First-principles data

[rev-vdW-DF2] the reaction HCOOH* → HCOO* + H* on Ru(10-15) precovered with 2.2 tmm per nm², 1.35 nm² cell, tmm: trimethylenemethane (remark: this method missed its lab check on clean surfaces' barriers; the layer has a lower arrangement that the search missed; the barrier may be too high, as the path starts above the reactants' lowest state; counts from the reactant's rearranged layer; the top may be too high, as its layer is in a higher form than the reactant's; the search may have missed a lower arrangement of the layer): transition-state destabilization relative to the clean surface, both energies referenced to the gas (positive = less stable) = 0.26 eV
[rev-vdW-DF2] dissociation of adsorbed CH3CH2OH into adsorbed CH2CH2OH and H on Mo(110) with 1.7 preadsorbed ethylbenzene molecules per nm², 1.75 nm² cell, PhEt: ethylbenzene (remark: this method missed its lab check on clean surfaces' barriers; the search may have missed a lower arrangement of the layer; the clean surface's cell may differ in width): transition-state destabilization relative to the clean surface, both energies referenced to the gas (positive = less stable) = 0.26 eV